First-principles data

tetragonal SnPbSe2 [P4/mmm, no. 123]
functional: TPSS
PbSe–SnSe mixing energy (Fm-3m endmembers as reference): 6.907 meV atom⁻¹

SnPb3Se4 [Pm-3m]
functional: DFT-PBEsol
PbSe–SnSe mixing energy (Fm-3m endmembers as reference): 5.458 meV atom⁻¹